Computed values

[HSE06] RbTl2SbF6 [P1]: calculated minimum vertical gap between the valence and conduction bands = 5.20 eV
[HSE06] Y2HfO5 [Cc]: calculated minimum vertical gap between the valence and conduction bands = 4.74 eV, crystallographic density D_x = 6.68 g/cc